Calculated properties

| crystal | symmetry | method | result |
|---|---|---|---|
| V6FeSb3O24 | R3 | r2SCAN+U | electron density-of-states effective mass 1.4 m_e; NC (300 K) 4.3e+19 cm^-3; energy of the next same-spin conduction band above the lowest conduction band 0.14 eV; spin splitting between the conduction band edges 0.35 eV; hole effective mass mh* 11 m_e; valence band DOS mass 13 m_e |
| LaLuO3 (lanthanum lutetium oxide) | R-3 | r2SCAN meta-GGA | electron density-of-states effective mass 0.69 m_e; NC (300 K) 1.5e+19 cm^-3; splitting between the lowest and second-lowest conduction bands 0.71 eV; hole effective mass mh* 2.1 m_e; valence band DOS mass 6.3 m_e; Nv at 300 K 3.9e+20 cm^-3 |
| FeLiCs2H6 | P-3m1 | r2SCAN meta-GGA | electron density-of-states effective mass 7.4 m_e; NC (300 K) 5e+20 cm^-3; energy of the next same-spin conduction band above the lowest conduction band 0.58 eV; valence band DOS mass 25 m_e; Nv at 300 K 3.1e+21 cm^-3; VB1–VB2 splitting in the spin channel of the VBM 0.16 eV |
| ZnTiB2O6 | P2_1/c | r2SCAN meta-GGA | electron density-of-states effective mass 15 m_e; NC (300 K) 1.5e+21 cm^-3; splitting between the lowest and second-lowest conduction bands 0.00 eV; hole effective mass mh* 3.2 m_e; valence band DOS mass 6.1 m_e; Nv at 300 K 3.8e+20 cm^-3 |
| Zr3PbO7 | P2_1/m | r2SCAN meta-GGA | electron density-of-states effective mass 1.2 m_e; NC (300 K) 3.4e+19 cm^-3; splitting between the lowest and second-lowest conduction bands 0.37 eV; hole effective mass mh* 2.3 m_e; valence band DOS mass 5.2 m_e; Nv at 300 K 3e+20 cm^-3 |
| AuCa8As5 | I-4 | r2SCAN+rVV10 | electron density-of-states effective mass 7.1 m_e; NC (300 K) 4.8e+20 cm^-3; splitting between the lowest and second-lowest conduction bands 0.17 eV; hole effective mass mh* 1.3 m_e; valence band DOS mass 3.0 m_e; Nv at 300 K 1.3e+20 cm^-3 |
| BiFrO2 | C2/c | r2SCAN+rVV10 | electron density-of-states effective mass 2.6 m_e; NC (300 K) 1e+20 cm^-3; splitting between the lowest and second-lowest conduction bands 0.67 eV; hole effective mass mh* 3.2 m_e; valence band DOS mass 5.2 m_e; Nv at 300 K 3e+20 cm^-3 |
| Na2Zn(SeO4)2·2H2O | P-1 | r2SCAN meta-GGA | electron density-of-states effective mass 0.50 m_e; NC (300 K) 9e+18 cm^-3; splitting between the lowest and second-lowest conduction bands 1.41 eV; hole effective mass mh* 3.4 m_e; valence band DOS mass 3.7 m_e; Nv at 300 K 1.8e+20 cm^-3 |